DD-r2SCANH with spin-orbit coupling predicts that orthorhombic Li2RbI2Br [Pmn2_1] has a calculated band gap of 6.39 eV.

HSE predicts that monoclinic Ga2S3 [Cc] has a calculated band gap of 2.95 eV. In experiments on it, the band gap is 2.8 eV.

HSEsol predicts that tetragonal TiZnCu2S4 [P-42m] has a calculated band gap of 2.11 eV.

DD-RSH-CAM with spin-orbit coupling gives tetragonal TaMg2LaN4 [I-42m] a calculated band gap of 3.92 eV.